First-principles data

Q: What does PBEsol give for a Sc₂YN₃(101̄0) slab [No. 164] (11.3 Å film)?
A: The surface energy is 3.12 J/m2.

Q: What does MACE-MPA-0 (machine-learned potential) give for a Nb₃CN₂(112̄0) slab [No. 187] (7.5 Å film)?
A: The surface energy is 2.18 J/m2.